Computed values

Crystal & Space group & Theory & Shear modulus (VRH average) [GPa] & Hill-averaged Young's modulus [GPa] & Poisson's ratio from the Hill-averaged bulk and shear moduli & Aggregate compressional wave velocity V$_P$ [km s⁻¹] & Transverse acoustic velocity v$_T$ in polycrystalline form [km s⁻¹] & Elastic Debye temperature θ$_D$ [K] \\
\hline
GaSc$_4$B$_2$N$_7$ & Cm, monoclinic & PET-OMat-S (machine-learned potential) & 65.90 & 166.7 & 0.265 & 7.413 & 4.193 & 611.8 \\